rev-vdW-DF2 run on orthorhombic BSe [#42] finished: computed band gap = 1.76 eV
HSE06 run on orthorhombic PdPtNi4Mn2 [#47], (001) biaxial strain, ε = +1.5% finished: net moment = 1.50 μB/atom
HSE06+D3(BJ) run on monoclinic C2H12F6N2Si [#15] finished: mean electron mass = 1.01 m_e
HSE06 run on cubic Hg3BeS4 [#215], P = 2 GPa finished: onset of strong absorption (10 per μm) = 3.022 eV, reflectance at 589 nm = 19.96 %, refractive index at 589 nm = 2.591, refractive index at 193 nm = 2.525, extinction coefficient at 193 nm = 1.055